Calculated properties

PET-MAD-S 1.6 (machine-learned potential) run on B2 NiAl (space group Pm-3m), -1% uniaxial strain along [110] finished: energy relative to the unstrained cell = 0.694 meV/atom, uniaxial stress, positive in tension = -1.870 GPa
r²SCAN+D3(BJ)-ATM run on Cu2 S4 Si1 Sr1 (space group I-42m), biaxially strained by +2.4% in the (001) plane finished: energy relative to the unstrained cell = 6.376 meV/atom, mean in-plane stress, positive in tension = 2.271 GPa
PET-OMAD-S (machine-learned potential) run on Al1 Ga2 Ni2 (space group P-3m1), biaxially strained by -1% in the (0001) plane finished: energy relative to the unstrained cell = 2.266 meV/atom, mean in-plane stress, positive in tension = -2.730 GPa
PET-OMAD-S (machine-learned potential) run on zinc telluride (space group P6422), applied [0001]–[1-100] shear of +2.25% finished: energy relative to the unstrained cell = 1.218 meV/atom, shear stress = 0.683 GPa